Calculated properties

the precursor complex in the gas-phase ligand metathesis of ReF6 with Al(CH3)3 giving Re(CH3)F5 and Al(CH3)2F (multiplicity = 2) was studied in PW6B95-D3(BJ)//ωB97X-D3(BJ) (remark: not checked against measurements; strong spin-orbit coupling is left out), where its enthalpy at 298 K relative to the separated reactants equals -26.2 kJ/mol.